Calculated properties

crystal & system & method & remark & quadrupole coupling C_Q of ¹¹⁵In [MHz] \\
\hline
amorphous InGaZnO4 & In atom (bonded to 7 O at 2.08 to 2.61 Å), defect-free, quenched sample 7 & r2SCAN with semicore states & such values missed their lab check, which had only other elements; a learned potential made the glass & 294 \\